DFT results

formula & space group & functional & calculated smallest direct gap [eV] & measured \\
\hline
ZnO & F-43m & HSE06@PBE & 2.397 & band gap 3.27 eV (zinc blende) \\